Computed values

rev-vdW-DF2//r2SCAN+rVV10 predicts that the reaction O-H* + MoO2Cl2 → O-MoO2Cl* + HCl (first ligand exchange) on TiN(111), with a full layer of O in the places of the next N, and H on one O in three (0.93 nm² supercell) (remark: r2SCAN+rVV10 missed its lab check on barriers; the path was followed in a higher electronic state) has an activation barrier relative to the adsorbed state of 0.77 eV, a saddle-point energy relative to the separated reactants of -0.19 eV, a reverse barrier from an intermediate of 0.50 eV and a max(Ej − Ei) over all states i and later states j of the reaction path, including the desorbed state of 0.82 eV.

r2SCAN+rVV10 gives SiHCl3 adsorbed on amorphous SiO₂ surface with an OH density of 4.1 nm⁻² (surface cell area 1.45 nm²) (remark: not checked against measurements; one patch of a glass that a learned potential made; the slab has a lower form) an adsorption energy of the intact molecule, negative when bound of -0.62 eV.